Computed values

formula & symmetry & method & remark & m_e* [m_e] \\
\hline
Sb2S3 & #166 & PBE+D3 & doubtful: the gap is so narrow that the bands may be inverted & 0.19 \\
YSc2F9 & P-3m1 & GGA-PBE & doubtful & 2.13 \\
ordered Mg0.375Cd0.25Zn0.375S & #35 & TPSS & - & 0.21 \\
ordered Mo0.5W0.5O3 & #99 & r²SCAN & doubtful & 0.24 \\